Computed values

Task: estimate the r²SCAN molecular dynamics result for the recoil ejection of GeH from the surface of Ge(100)-(2×1), with one OH and one H on each dimer, and every OH on the same side of the row (kick along the outward normal to the group GeH as a whole, which has 3 Ge-Ge bonds to the surface and whose Ge lies 2.12 Å below the highest atom, 1.28 nm² cell at 0 K, one trajectory after a recoil of 8.223 eV).
Answer: atomic-sphere magnetic moment of the GeH group at t = 11.8 fs 0.00 μB, atomic-sphere magnetic moment of the GeH group at t = 23.8 fs 0.00 μB, atomic-sphere magnetic moment of the GeH group at t = 38.8 fs 0.31 μB, atomic-sphere magnetic moment of the GeH group at t = 55.3 fs 0.35 μB, atomic-sphere magnetic moment of the GeH group at t = 75.67 fs 0.09 μB and atomic-sphere magnetic moment of the GeH group at t = 98.26 fs 0.21 μB